Simulation summary

At the r2SCAN, from the optical spectrum level, Rh3Se8 in R-3 shows a free-carrier plasma energy of 2.36 eV.